DFT results

When the reaction O-Zr(C5H5)(NMe2)2* + H2O → O-Zr(C5H5)(NMe2)(OH)* + HNMe2 (co-reactant's ligand exchange; following O-H* + ZrCp(NMe2)3 → O-Zr(C5H5)(NMe2)2* + HNMe2; the grafted Zr is bonded to two O of the surface) on amorphous InGaZnO<sub>4</sub> with 6.9 OH/nm² (lateral cell area of 1.16 nm²) is calculated with r²SCAN+rVV10 (remark: this method missed its lab check on barriers; a higher saddle may lie on the way; a lower path may exist; one patch of a glass that a learned potential made; the path ends above the lowest product, and the step's own rise may be far lower; the saddle may be that of another motion), the energetic span δE, max(E<sub>j</sub> − E<sub>i</sub>) with state j after state i, desorption included is 1.71 eV.

We ran rev-vdW-DF2 on inward diffusion of H at the Rh(100) surface (the most weakly bound atom of an adsorbed layer of 10.4 H atoms/nm² (6 per cell), with the others left on the surface, from its most stable site on the surface to that up to 2.15 Å deep) (remark: not checked against measurements; the saddle leads to a state with another adatom moved) and found that its E<sub>a</sub> (overall, without ZPE) is 1.10 eV, its barrier zero-point correction ΔZPE is 0.01 eV and its attempt frequency ν<sub>0</sub> (T = 300 °C) is 6.5e+12 s⁻¹.

We ran RPBE//r²SCAN+rVV10 on the etch step *Ta + *Cl → TaCl(g) (the Ta is an adatom, and takes Cl from the terrace) on Ta(110) at a terrace loading of 0.8 Cl/nm² (A = 1.23 nm² per surface cell) (remark: not checked against measurements; a higher saddle may lie on the way; the open-shell product is less sure) and found that its highest overall barrier between any state and a later state, with the desorption step counted is 5.95 eV.

When O migration toward the interior of TiSi at its Si/Ti-terminated (210) facet (axes b < c < a, the most weakly bound atom of an adsorbed layer of 5.1 O atoms/nm² (5 per cell), with the others left on the surface, from its most stable site on the surface to that up to 2.15 Å deep) is calculated with rev-vdW-DF2 (remark: not checked against measurements; the saddle leads to a state with a displaced host atom), the E<sub>a</sub> (overall, without ZPE) is 1.69 eV, the barrier zero-point correction ΔZPE is -0.03 eV and the attempt frequency ν<sub>0</sub> (T = 300 °C) is 7.4e+12 s⁻¹.